First-principles data

the sodium lithium antimonide NaLi2Sb (Fm-3m) (pair: Li Na) was studied in a learned potential, in random cells that it relaxed and DFT didn't, where its ordering energy from a machine-learning potential, with cells relaxed by the potential rather than by DFT equals 62 meV per atom.
Within a learned potential, in random cells that it relaxed and DFT didn't, In2TeS2 (I41md) (pair: S Te) is found to have an ordering energy from a machine-learning potential, with cells relaxed by the potential rather than by DFT of 53 meV per atom.
Within a learned potential, in random cells that it relaxed and DFT didn't, Zr5GeSb3 (P63/mcm) (pair: Ge Sb) is found to have an ordering energy from a machine-learning potential, with cells relaxed by the potential rather than by DFT of 89 meV per atom.
SmCdGa (P-62m) (pair: Cd Ga) was studied in a learned potential, in random cells that it relaxed and DFT didn't, where its ordering energy from a machine-learning potential, with cells relaxed by the potential rather than by DFT equals 89 meV per atom.
Within a learned potential, in random cells that it relaxed and DFT didn't, the mercury beryllium telluride HgBeTe2 (I-42d) (pair: Be Hg) is found to have an ordering energy from a machine-learning potential, with cells relaxed by the potential rather than by DFT of 35 meV per atom.